1. monoclinic zirconium oxide, Pd replacing Zr (Pd_Zr), charge +1, spin 1/2, about C1 symmetry, nucleus: O with 1 Pd at 1.97 Å and 3 Zr at 2.18 to 2.32 Å, 3.97 Å from the atom with the most spin: HSE06 hybrid DFT (remark: a lower, rearranged state exists) smallest-magnitude principal value of the ¹⁷O hyperfine tensor -0.09 MHz, oxygen-17 hyperfine interaction tensor eigenvalue with the middle absolute value 2.98 MHz, oxygen-17 hyperfine interaction tensor eigenvalue farthest from zero 10.2 MHz, core-polarisation term of the isotropic ¹⁷O HFCC -1.40 MHz
2. beta-gallia, Zn–Cl complex (Zn_Ga–Cl_O), charge +1, spin 1/2, on the Ga site with 4 O at a mean 1.84 Å and the O site with 3 Ga at a mean 1.91 Å, about C1 symmetry, nucleus: O with 2 Ga at 1.90 to 2.01 Å and 1 Zn at 1.93 Å, with the most spin: HSE06 hybrid DFT smallest-magnitude principal value of the ¹⁷O hyperfine tensor 28.0 MHz, oxygen-17 hyperfine interaction tensor eigenvalue with the middle absolute value 28.5 MHz, oxygen-17 hyperfine interaction tensor eigenvalue farthest from zero -275 MHz, core-polarisation term of the isotropic ¹⁷O HFCC 87.0 MHz
3. alpha-quartz silicon(IV) oxide [P3_221], S–Ga complex (S_O–Ga_Si), charge +2, spin 1/2, about C1 symmetry, nucleus: O with 2 Si at 1.62 Å, 2.86 Å from the atom with the most spin: HSE06 hybrid DFT smallest-magnitude principal value of the ¹⁷O hyperfine tensor -9.57 MHz, oxygen-17 hyperfine interaction tensor eigenvalue with the middle absolute value -9.66 MHz, oxygen-17 hyperfine interaction tensor eigenvalue farthest from zero -22.5 MHz, core-polarisation term of the isotropic ¹⁷O HFCC 3.12 MHz
4. alpha-aluminium oxide [R-3c], La–Ge complex (La_Al–Ge_Al), charge +2, spin 1/2, about C1 symmetry, nucleus: O with 3 Al at 1.87 to 1.94 Å, 1 O at 2.09 Å and 1 La at 2.21 Å, 2.09 Å from the atom with the most spin: HSE06 hybrid DFT smallest-magnitude principal value of the ¹⁷O hyperfine tensor -14.9 MHz, oxygen-17 hyperfine interaction tensor eigenvalue with the middle absolute value -15.5 MHz, oxygen-17 hyperfine interaction tensor eigenvalue farthest from zero -198 MHz, core-polarisation term of the isotropic ¹⁷O HFCC 50.9 MHz
5. hafnium zirconate [Pc], vacancy–W complex (V_O–W_Hf), polar orthorhombic phase, Hf and Zr in alternate (001) planes, charge -1, spin 1/2, on the O site with 1 Hf and 2 Zr at a mean 2.11 Å, about C1 symmetry, nucleus: O with 2 Zr at 2.02 to 2.19 Å and 1 Hf at 2.11 Å, 3.56 Å from the atom with the most spin: HSE06 hybrid DFT (remark: this charge is never the stable one; the ground state is unsure) smallest-magnitude principal value of the ¹⁷O hyperfine tensor -2.73 MHz, oxygen-17 hyperfine interaction tensor eigenvalue with the middle absolute value -2.74 MHz, oxygen-17 hyperfine interaction tensor eigenvalue farthest from zero -7.46 MHz, core-polarisation term of the isotropic ¹⁷O HFCC 1.14 MHz
6. monoclinic hafnium dioxide [P2_1/c], Os replacing Hf (Os_Hf), charge -3, spin 1/2, about C1 symmetry, nucleus: O with 1 Os at 1.97 Å and 2 Hf at 1.98 to 2.10 Å, 1.97 Å from the atom with the most spin: HSE06 hybrid DFT (remark: this charge is never the stable one) smallest-magnitude principal value of the ¹⁷O hyperfine tensor 6.22 MHz, oxygen-17 hyperfine interaction tensor eigenvalue with the middle absolute value 8.32 MHz, oxygen-17 hyperfine interaction tensor eigenvalue farthest from zero -23.6 MHz, core-polarisation term of the isotropic ¹⁷O HFCC 7.30 MHz
7. tetragonal hafnium(IV) silicate [I4_1/amd], vacancy–Si complex (V_O–Si_Hf), charge -1, spin 1/2, about C1 symmetry, nucleus: O with 1 Si at 1.61 Å and 1 Hf at 2.02 Å, 2.54 Å from the atom with the most spin: HSE06 hybrid DFT smallest-magnitude principal value of the ¹⁷O hyperfine tensor -16.8 MHz, oxygen-17 hyperfine interaction tensor eigenvalue with the middle absolute value -16.9 MHz, oxygen-17 hyperfine interaction tensor eigenvalue farthest from zero -33.0 MHz, core-polarisation term of the isotropic ¹⁷O HFCC 3.89 MHz
8. cubic magnesium monoxide [Fm-3m], Sc–F complex (Sc_Mg–F_O), charge 0, spin 1, about Cs symmetry, nucleus: O with 6 Mg at 2.06 to 2.14 Å, 3.62 Å from the atom with the most spin: HSE06 hybrid DFT (remark: the ground state is unsure) smallest-magnitude principal value of the ¹⁷O hyperfine tensor -47.2 MHz, oxygen-17 hyperfine interaction tensor eigenvalue with the middle absolute value -47.4 MHz, oxygen-17 hyperfine interaction tensor eigenvalue farthest from zero -56.3 MHz, core-polarisation term of the isotropic ¹⁷O HFCC 1.39 MHz